Calculated properties

RPBE predicts that a single fluorine atom on the (110) face of molybdenum (remark: not checked against measurements) has an energy change on adsorbing an isolated atom on the surface (negative if bound) of -4.654 eV.

GGA-PBEsol gives a single Ru adatom on the Cu_0.75Au_0.25 top layer of Cu(111) (remark: the same calculation in r2SCAN+rVV10 missed its lab check on metal adatoms; the added element's arrangement is assumed) an energy change on adsorbing an isolated atom on the surface (negative if bound) of -3.880 eV.

GGA-PBEsol predicts that a single W adatom on one layer of pseudomorphic Ir on Ru(0001) (remark: the same calculation in r2SCAN+rVV10 missed its lab check on metal adatoms; the added element's arrangement is assumed) has an energy change on adsorbing an isolated atom on the surface (negative if bound) of -7.374 eV.

r²SCAN+rVV10 predicts that a single Ru adatom on Co(0001) under 1.5% of biaxial compression (remark: this method missed its lab check on metal adatoms) has an energy change on adsorbing an isolated atom on the surface (negative if bound) of -4.892 eV.

r²SCAN+rVV10 predicts that a single Mo adatom on the W_0.75Al_0.25 top layer of W(110) (remark: this method missed its lab check on metal adatoms; the added element's arrangement is assumed) has an energy change on adsorbing an isolated atom on the surface (negative if bound) of -4.892 eV.